First-principles data

Compound; Symmetry; Functional; Remark; Magnetic moment [Bohr magnetons per atom]; measured
orthorhombic La4Ni3O10; Cmce; optB86b-vdW; in its own antiferromagnetic order; 0.0; -
spinel CuRh2S4; -; r2SCAN+rVV10; -; 0.0; -
full-Heusler Rh2MnSn; -; BLYP; in its own antiferromagnetic order; 0.0; saturation moment per atom 0.775 μB (Heusler, 5 K)
orthorhombic CrOCl; Pmmn; PBE; in its own antiferromagnetic order; 0.0; -